crystal  case  functional  remark  log10 uptake-rate selectivity of Ru(0001) over bare HfO₂ at 150 °C  log10 uptake-rate selectivity of Ru(0001) over bare HfO₂ at 350 °C
clean Ru(0001) versus clean amorphous HfO₂  initial uptake of (1-ethyl-1,4-cyclohexadiene)(ethylbenzene)ruthenium with no inhibitor, at 10 Pa precursor  transition-state theory on r2SCAN+rVV10 (no better than guessing on published processes)  this method missed its lab check on sticking probabilities; first steps on ideal surfaces, not a film's selectivity; one patch of a glass that a learned potential made; this approach missed its lab check on selectivity; uptake on Ru(0001) may be too high; uptake on bare HfO2 is rough  0.0  3.0